Compound & Symmetry & Functional & Theoretical band gap [eV] \\
\hline
SeSi & Pnma & HSE06 & 0.48 \\
indium aluminum arsenide In$_7$AlAs$_8$ & F-43m & HSE06 & 0.62 \\